DFT results

Rh2FeSn in Fm-3m / r²SCAN / optical reflectivity R at 450 nm: 52 % / optical reflectivity R at 550 nm: 52 % / optical reflectivity R at 633 nm: 55 % / optical reflectivity R at 650 nm: 55 %
monoclinic PS₂Sn₆Te₃ in C2/m, no. 12 / r2SCAN+rVV10 / optical reflectivity R at 450 nm: 67 % / optical reflectivity R at 550 nm: 68 % / optical reflectivity R at 633 nm: 69 % / optical reflectivity R at 650 nm: 68 %
orthorhombic BaGaN in Pmma, no. 51 / r2SCAN+rVV10 / optical reflectivity R at 450 nm: 23 % / optical reflectivity R at 550 nm: 27 % / optical reflectivity R at 633 nm: 25 % / optical reflectivity R at 650 nm: 24 %
orthorhombic Bi₃Pt₂Sr₃ in Cmcm, no. 63 / r2SCAN+rVV10 / optical reflectivity R at 450 nm: 43 % / optical reflectivity R at 550 nm: 40 % / optical reflectivity R at 633 nm: 43 % / optical reflectivity R at 650 nm: 45 %
cubic Fe₂ScTa in Fm-3m, no. 225 / r²SCAN / optical reflectivity R at 450 nm: 53 % / optical reflectivity R at 550 nm: 51 % / optical reflectivity R at 633 nm: 52 % / optical reflectivity R at 650 nm: 52 %
tetragonal GeVZr in P4/nmm, no. 129 / r²SCAN / optical reflectivity R at 450 nm: 54 % / optical reflectivity R at 550 nm: 53 % / optical reflectivity R at 633 nm: 54 % / optical reflectivity R at 650 nm: 54 %
tetragonal Au₅InLa in I-4m2, no. 119 / r²SCAN / optical reflectivity R at 450 nm: 53 % / optical reflectivity R at 550 nm: 61 % / optical reflectivity R at 633 nm: 63 % / optical reflectivity R at 650 nm: 61 %
BaLaPd10 in Pmmm / r²SCAN / optical reflectivity R at 450 nm: 55 % / optical reflectivity R at 550 nm: 57 % / optical reflectivity R at 633 nm: 58 % / optical reflectivity R at 650 nm: 58 %